First-principles data

A neutral indium-on-gallium antisite (site 2 of 2) in InGa₃Al₂P₆ (Pmm2) (24-atom supercell) was studied in DFT (PBE), where its computed maximum bandgap in the neighbourhood of the Fermi energy equals 1.427 eV and its computed ε(lowest unoccupied) − ε(highest occupied) equals 1.427 eV.
Ga3PAs2 (Cm) was studied in r2SCAN meta-GGA, where its computed maximum bandgap in the neighbourhood of the Fermi energy equals 1.328 eV and its computed ε(lowest unoccupied) − ε(highest occupied) equals 1.328 eV.
Nb₄Co₄Sn₃Pb (P4̄3m) was studied in DFT (PBEsol), where its computed maximum bandgap in the neighbourhood of the Fermi energy equals 1.008 eV and its computed ε(lowest unoccupied) − ε(highest occupied) equals 1.008 eV.
Phosphorus on the oxygen site (next to 2 Zr) in Ba₂HfZrO₆ (P4/mmm) (on 1 of 18 sublattice sites) was studied in r2SCAN meta-GGA, where its computed maximum bandgap in the neighbourhood of the Fermi energy equals 1.712 eV and its computed ε(lowest unoccupied) − ε(highest occupied) equals 0.623 eV.
Within PBEsol+D3(BJ), a neutral native sodium interstitial in NaBaBi (P31m) (27-atom supercell) is found to have a computed maximum bandgap in the neighbourhood of the Fermi energy of 0.242 eV and a computed ε(lowest unoccupied) − ε(highest occupied) of 0.000 eV.
A neutral aluminum-on-indium antisite (site 2 of 2) in InAl₂Sb₃ (P1) (24-atom supercell) was studied in SCAN, where its computed maximum bandgap in the neighbourhood of the Fermi energy equals 1.051 eV and its computed ε(lowest unoccupied) − ε(highest occupied) equals 1.051 eV.
A neutral tellurium monovacancy (site 4 of 9) in BiSb₅Te₉ (P1) (30-atom supercell) was studied in HSE06 hybrid DFT, where its computed maximum bandgap in the neighbourhood of the Fermi energy equals 0.676 eV and its computed ε(lowest unoccupied) − ε(highest occupied) equals 0.676 eV.
Within HSE06@PBE, carbon on the nitrogen site (site 1 of 2) in β-Ge₃N₄ (P6₃/m) (on 1 of 16 sublattice sites) (remark: doubtful) is found to have a computed maximum bandgap in the neighbourhood of the Fermi energy of 2.055 eV.